In1 Na1 Se1 Te1 (Cc, no. 9), neutral Te monovacancy, 32-site supercell, all Δμ = 0 relative to the elemental phases
functional: r²SCAN
energy of formation: 1.73 eV

Sr2Cu4Ga3Sn (P-4m2), neutral Ga vacancy (4-fold site), 30-atom cell, from the pure elements
functional: PET-OMAD-S (machine-learned potential)
energy of formation: 1.23 eV